LaRhSn₅ in P4/mmm, neutral Rh-on-La antisite (RhLa), supercell size: 28 atoms, reference: pure elements / PBEsol / formation energy: 2.67 eV
Cs₂O₃Se in P-3m1 / PBEsol / formation energy: -1.54 eV/atom
(10-10)-oriented AlMg₃Y₃Zn₂ surface in P-62m, film thickness 6.6 Å / r2SCAN+SOC / calculated band gap: 0.00 eV
ScSiTi, thin film exposing the (001) face, around 7 Å in thickness, indices relative to the ordered structure's axes, outermost Sc exchanged for Zr / PBEsol+DMFT / largest lasting moment of a d shell in the paramagnet: 0.153 μB / largest instantaneous moment of a d shell: 1.625 μB / mass enhancement of the quasiparticles: 1.067